Simulation summary

When ordered Mg0.5Zn0.5As (Pca2_1, #29) is calculated with G₀W₀@r2SCAN (with r2SCAN's spin-orbit coupling added), the calculated min. direct gap (G0W0, incl. SOC) is 1.11 eV and the smallest vertical gap minus band gap by single-shot GW including spin-orbit effects is 0.00 eV.
When Sr3Ga2P4 (C2/c, #15) is calculated with G₀W₀@r2SCAN (with r2SCAN's spin-orbit coupling added), the calculated min. direct gap (G0W0, incl. SOC) is 2.13 eV and the smallest vertical gap minus band gap by single-shot GW including spin-orbit effects is 0.10 eV.
We ran G₀W₀@r2SCAN (with r2SCAN's spin-orbit coupling added) on ZnInAlO4 (Cmcm, #63) and found that its calculated min. direct gap (G0W0, incl. SOC) is 4.22 eV and its smallest vertical gap minus band gap by single-shot GW including spin-orbit effects is 0.18 eV.
We ran G₀W₀@r2SCAN on SiC (P6_3, #173) and found that its calculated min. direct gap (G0W0, incl. SOC) is 4.24 eV and its smallest vertical gap minus band gap by single-shot GW including spin-orbit effects is 0.52 eV.